We ran RPBE on r2SCAN geometries on solute Au atoms in ruthenium aluminide (#221) (rich limits set by the pure elements or spontaneous vacancies, ignoring other compounds) (remark: the same calculation in r2SCAN missed its lab check; this route is in doubt) and found that its activation energy for Ru-vacancy-mediated diffusion at equilibrium under Ru-rich conditions, referenced to the most stable site is 3.69 eV, its equilibrium activation energy for diffusion by the Al vacancy mechanism, relative to its most stable site (Ru-rich limit) is 6.46 eV, its equilibrium activation energy for diffusion by the Ru vacancy mechanism, relative to its most stable site (Al-rich limit) is 2.43 eV and its activation energy for Al-vacancy-mediated diffusion at equilibrium under Al-rich conditions, referenced to the most stable site is 10.26 eV.